Simulation summary

| Compound | System | Functional | Remark | Result |
|---|---|---|---|---|
| non-crystalline GeS<sub>2</sub> | one HCl molecule, at one cell's bottleneck, centred 2.56 Å from the nearest atom of the undisturbed glass, closest contact H to S 1.97 Å, at the transition state | r2SCAN+rVV10 | a learned potential made the glass; for the intact gas, which may also react with the glass | highest harmonic vibrational wavenumber of the guest in the rigid glass 2280 cm^-1; harmonic vibrational frequency of the guest's 2nd highest mode with the glass atoms frozen 530 cm^-1; 3rd highest harmonic normal-mode frequency of the gas species with the glass network fixed 460 cm^-1; harmonic wavenumber ν̃ of the 4th highest guest mode in a rigid glass matrix 190 cm^-1; harmonic wavenumber ν̃ of the 5th highest guest mode in a rigid glass matrix 160 cm^-1 |
| non-crystalline TiSi<sub>2</sub>O<sub>6</sub> | one Ne atom, at one cell's lowest site, centred 3.02 Å from the nearest atom of the undisturbed glass, closest contact Ne to O 3.02 Å, at rest | r2SCAN+rVV10 | a learned potential made the glass | highest harmonic vibrational wavenumber of the guest in the rigid glass 70 cm^-1; harmonic vibrational frequency of the guest's 2nd highest mode with the glass atoms frozen 50 cm^-1; 3rd highest harmonic normal-mode frequency of the gas species with the glass network fixed 30 cm^-1 |
| amorphous GeSe2 | one H2O molecule, at one cell's lowest site, centred 3.13 Å from the nearest atom of the undisturbed glass, closest contact H to Se 2.61 Å, at rest | r2SCAN+rVV10 | a learned potential made the glass | harmonic wavenumber ν̃ of the 7th highest guest mode in a rigid glass matrix 120 cm^-1; harmonic wavenumber ν̃ of the 8th highest guest mode in a rigid glass matrix 110 cm^-1; harmonic wavenumber ν̃ of the 9th highest guest mode in a rigid glass matrix 70 cm^-1 |